K3InCl6 (Fm-3m) / r²SCAN / theoretical E_gap 4.4 eV